formula  space group  case  method  remark  result  experimental value
tetragonal Th2NBiO  I-4m2  -  MACE-MPA-0 (machine-learned potential)  -  volume 22 Å³/atom  -
NaCl-type LiI  -  (110)-oriented surface, 10.5 Å slab  r²SCAN+rVV10  -  ionization potential 6.0 eV  LiI (Fm-3m): ionisation energy = 7.3 eV (photoemission threshold)
cubic MgHfRhGa  F-43m  neutral hydrogen interstitial (H_i), 32-atom cell, μi = μi(pure element)  r²SCAN+SOC  doubtful: it includes the strain energy of another functional's geometry  formation energy 0.0 eV  -
tetragonal Ca4ZnO5  I4  (110)-oriented surface, 10.4 Å slab  DFT (LDA)  -  ionization potential 4.0 eV  -